Computed values

r²SCAN+rVV10 predicts that Nb3 O8 Tl1 (C2/m) has a density ρ of 5.54 g/cm^3, an energy relative to competing phases of 20 meV atom⁻¹ and an E$_{coh}$ per atom of 6.47 eV per atom.
r2SCAN gives the (116) surface of ZrAl2Ge (I4/mmm) a work function Φ of 4.17 eV.
r²SCAN+rVV10 predicts that Ba1 La3 Sb2 Te2 (P4/mmm) has a shear elastic modulus of 29 GPa and an E of 72 GPa.
r2SCAN predicts that Ir1 V1 Zr1 (Amm2) has an average volume per atom of 16.6 Å^3/atom.
r2SCAN gives a Cu1 O6 V2(010) slab (P$\bar{1}$) a surface energy σ of 0.24 J/m2.
r2SCAN gives neutral V$_{O}$ in B11 Ba4 F1 O20 (Cmc2$_1$) a change in net spin moment caused by a single vacancy of 0.00 Bohr magnetons.
PBEsol predicts that N4 Sn3 Ta9 (P$\bar{3}$1m) has an enthalpy of formation of -0.72 eV per atom.
r2SCAN predicts that Al3 Ba1 Li1 N4 (P4$_2$/m) has a shear elastic modulus of 96 GPa and an E of 233 GPa.
RPBE gives the (001) surface of Fe4GeSi (P4/nmm) (remark: relaxed again to a c axis 6% longer than its try's) a ΔE_H (RPBE) of 0.19 eV, an adsorption energy of CH$_3$ calculated with the RPBE functional of 0.61 eV and a RPBE adsorption energy difference ΔE_H − ΔE_CH$_3$ of -0.42 eV.
LDA gives Ni8 P1 (Cmmm) an enthalpy of formation of -0.19 eV per atom.
r2SCAN gives B2 Ge1 W5 (I4/mcm) an enthalpy of formation of -0.13 eV per atom.
r²SCAN+rVV10 predicts that the (110) surface of Zn3As2Se6 (I-43m) has a surface energy σ of 0.56 J/m2.